Calculated properties

Within r2SCAN+U, orthorhombic Cr2O5 (space group P2_12_12_1, No. 19) is found to have an electron effective mass along c of 5.4 m_0, an effective mass of electrons along the crystallographic a axis of 5.8 m_0 and a me* along b of 7.8 m_0.
Within r2SCAN+rVV10, orthorhombic ordered RbI0.75Cl0.25 (space group Cmmm, No. 65) is found to have an effective mass of electrons along the crystallographic a axis of 0.37 m_0, a me* along b of 0.37 m_0 and an electron effective mass along c of 0.38 m_0.
Within r2SCAN+U+rVV10, (NH4)2CrCl5·H2O (space group Pnma) is found to have a me* along b of 2.8 m_0, an effective mass of electrons along the crystallographic a axis of 5.5 m_0 and an electron effective mass along c of 6.3 m_0.
C14 CrBe2 was studied in r²SCAN, where its me* in the ab plane equals 1.2 m_0 and its electron effective mass along c equals 3.0 m_0.
Within r2SCAN+rVV10, monoclinic MoO3 (space group Pc, No. 7) is found to have an electron effective mass along c of 0.59 m_0 and a me* along b of 1.1 m_0.
Within r²SCAN, orthorhombic Ce2O(AsO4)2 (space group Cmce, No. 64) is found to have an electron effective mass along c of 24 m_0 and an effective mass of electrons along the crystallographic a axis of 32 m_0.
Within r2SCAN+rVV10, monoclinic K3PrDy2Te6 (space group C2/m, No. 12) is found to have a me* along b of 0.42 m_0, an effective mass of electrons along the crystallographic a axis of 0.42 m_0 and an electron effective mass perpendicular to the ab plane of 0.73 m_0.
K3InAs2 (space group Ibam) was studied in r2SCAN+rVV10, where its effective mass of electrons along the crystallographic a axis equals 0.16 m_0, its electron effective mass along c equals 0.17 m_0 and its me* along b equals 0.18 m_0.
Within r2SCAN+rVV10, triclinic LiClF (space group P-1, No. 2) is found to have an effective electron mass at 17° to the c direction of 2.2 m_0, an electron effective mass me* at 2° to [1−10] of 19 m_0 and an electron effective mass me* at 22° to [110] of 26 m_0.
monoclinic Tl3La2USe6 (space group C2/m, No. 12) was studied in r2SCAN+rVV10, where its electron effective mass me* at 6° from a equals 0.95 m_0, its me* along b equals 1.3 m_0 and its electron effective mass along a direction 6° from the reciprocal axis c* equals 2.9 m_0.
Sr3TaAs3O (space group Pnma) was studied in r2SCAN+rVV10, where its effective mass of electrons along the crystallographic a axis equals 0.66 m_0, its me* along b equals 0.72 m_0 and its electron effective mass along c equals 1.1 m_0.
Within r2SCAN+rVV10, trigonal Rb3Bi2Br3Cl6 (space group P321, No. 150) is found to have a me* in the ab plane of 0.94 m_0 and an electron effective mass along c of 0.64 m_0.
Within r²SCAN, hexagonal Sr3TaN3 (space group P6_3/m, No. 176) is found to have a me* in the ab plane of 3.2 m_0 and an electron effective mass along c of 0.71 m_0.
Within r2SCAN+rVV10, monoclinic V2O5 (space group P2_1/c, No. 14) is found to have a me* along b of 1.1 m_0, a mn* at 20° to the bc-plane normal of 1.2 m_0 and an effective electron mass at 20° to the c direction of 7.5 m_0.
Within r2SCAN+rVV10, stannite Ag2CdGeSe4 is found to have a me* in the ab plane of 0.064 m_0 and an electron effective mass along c of 0.097 m_0.
trigonal RbBiCoF6 (space group P3, No. 143) was studied in r2SCAN+U, where its me* in the ab plane equals 5.8 m_0 and its electron effective mass along c equals 28 m_0.